Computed values

According to r²SCAN+rVV10, P63/mmc WSe2(0001) on R-3m Sb2Te2Se(0001) has a work of separation of 0.288 J m⁻², a shortest interatomic distance across the interface of 3.66 Å and an interface dipole of -0.0107 eV.
At the r²SCAN+rVV10 level, I41/amd Sn(110) on F-43m ZnS(110) (remark: this method failed a lab check: work of separation) shows a work of separation of 0.629 J m⁻².
According to r²SCAN+rVV10 with HSE06 band edges, Fm-3m KCl(100) on Fm-3m RbH(100) has a valence band offset of KCl with respect to RbH of -3.13 eV and a conduction band offset of KCl with respect to RbH of -0.435 eV.
At the r²SCAN with HSE06 band edges level, a film of Hf$_3$Co on a-Al$_2$O$_3$ (remark: a learned potential made the glass; doubtful) shows a barrier height Φ$_{Bp}$ of 4.78 eV.